{"compound": "dissociative electron attachment to gas-phase PbOCl₂ yielding O⁻ and PbCl₂", "method": "CCSD(T)//ωB97X-D3(BJ)", "remark": "not checked against measurements", "thermochemical onset at 0 K [eV]": -0.40}
{"compound": "F* on Ir(211)", "method": "detailed balance with unit sticking on rev-vdW-DF2", "remark": "this method missed its lab check on binding energies", "common logarithm of the desorption rate coefficient k_des in s⁻¹ at 200 °C": -30.3, "common logarithm of the desorption rate coefficient k_des in s⁻¹ at 300 °C": -22.5, "common logarithm of the desorption rate coefficient k_des in s⁻¹ at 400 °C": -17.0}
{"compound": "gaseous Cr(PF3)2", "system": "name: bis(trifluorophosphine)chromium", "method": "PBE0-D3(BJ)//ωB97X-D3(BJ)", "remark": "not checked against measurements", "VIE [eV]": 6.82, "adiabatic ionization energy [eV]": 5.52, "EA (vertical) [eV]": 1.31, "adiabatic EA [eV]": 1.50, "E(neutral) − E(anion) at the anion's equilibrium geometry [eV]": 1.70}
{"compound": "W (110), bare", "system": "HfCl4 adsorbed on a full inhibitor layer of butyl(dimethylamino)dimethylsilane (bound by SiMe2(nBu)(NMe2) → SiC8H20N* + ½ H2; 2.0 per nm²), less one molecule per cell,, 1.48 nm² cell", "method": "transition-state theory on optB88-vdW//r²SCAN+rVV10", "remark": "not checked against measurements; it binds more strongly between the inhibitors; with estimated vibrations", "Arrhenius Ea for molecular desorption at 250 °C [eV]": 0.60, "base-10 logarithm of the rate constant for desorption of the intact molecule in s⁻¹ at 150 °C": 9.3, "base-10 logarithm of the rate constant for desorption of the intact molecule in s⁻¹ at 250 °C": 10.7, "base-10 logarithm of the rate constant for desorption of the intact molecule in s⁻¹ at 350 °C": 11.6}